Computed values

According to HSE06-D3(BJ)//r²SCAN+rVV10 with a CCSD(T) cluster correction, the etch step (*O)3Si(CH3) + HF(g) + NH3(g) → (*O)2SiF(CH3) + *OH + NH3(g) (HF breaking the Si-O back bond, with NH3 as the proton's relay) on α-cristobalite SiO<sub>2</sub>(101) with a surface Si-CH<sub>3</sub> density of 4.9 nm⁻² (cell area 1.63 nm²) (remark: not checked against measurements; a better way to the gas may need less) has a desorption energy of the gaseous product of 0.13 eV.